- 3C-SiC [F-43m], B on C's site, charge -1: DFT (r2SCAN) distance of the boron atom from its nominal lattice position 0.00 Å
- zinc-blende AlP [F-43m], B on Al's site, neutral: DFT (r2SCAN) distance of the boron atom from its nominal lattice position 0.00 Å
- MgO, boron-for-magnesium substitution, net charge -1, off-centre B in the optimised geometry: DFT (r2SCAN) distance of the boron atom from its nominal lattice position 0.67 Å
- beta-Si3N4 [P63/m], B on N's site, 2c (on the threefold axis) N site, neutral, B relaxed off the site: DFT (r2SCAN) distance of the boron atom from its nominal lattice position 0.63 Å